First-principles data

At the HSE level, cesium tetrabromomanganate (space group I4/mmm, #139) (remark: not the ground state) shows a θ_D^el of 130.5 K.

At the DFT-LDA level, Cs2SCl4Br2 (space group I4/mmm, #139) shows a θ_D^el of 199.4 K.

At the GGA-PBEsol level, Ti2GeN (space group R-3m) shows a θ_D^el of 431.4 K.

According to GGA-PBEsol, SrPbMgH6 (space group P3m1) has a θ_D^el of 348.5 K.

At the r²SCAN level, Ba2UCdO6 (space group Fm-3m, #225) shows a θ_D^el of 339.9 K.

At the WC level, BaLi2O2 (space group I41/amd, #141) shows a θ_D^el of 371.2 K.

At the HSE level, Li2In2SiS6 (space group Cc, #9) shows a θ_D^el of 283.3 K.

At the GGA-PBEsol level, Ag7Ga (space group Fmmm) shows a θ_D^el of 203.8 K.

According to SevenNet-l3i5 (machine-learned potential), NbNi3 (space group P63/mmc, #194) has a θ_D^el of 308.3 K.

According to GGA-PBEsol, BeZn4Te5 (space group I-4, #82) has a θ_D^el of 241.0 K.

At the rVV10 level, Sr3Bi2O4Te2 (space group R-3m, #166) shows a θ_D^el of 209.3 K.

At the r²SCAN level, Sr2CdGeN (space group P21/m, #11) shows a θ_D^el of 267.0 K.